compound & system & method & remark & result \\
\hline
bare, unpassivated ($\bar{1}$11) surface of the monoclinic polymorph of ZrO$_2$ & surface Zr atom (bonded to 6 O, and to Cl of the adsorbate; 1.3 Å below the adsorbate-free surface's top heavy atom; one of 4 alike) beside reacted Si2Cl6 (split into Cl4Si2 (on O and Zr) and 2 × Cl (on Zr)), at a coverage of 0.75/nm² & HSE06 ΔSCF on r2SCAN+rVV10 geometries & its lab check passed, but had no case like this; its calibration, in a metal, may not carry over; other products may be lower; less sure for a transition metal in a compound & core-level Zr 3d5/2 binding energy (from the vacuum level of the adsorbate-free surface, calibrated to one measured line) 186.75 eV \\
dissociation of adsorbed BCl$_2$ into adsorbed BCl and Cl on Mo(111) & - & optB88-vdW//rev-vdW-DF2 & the same calculation in rev-vdW-DF2 missed its lab check & activation barrier from the adsorbed reactant 0.09 eV \\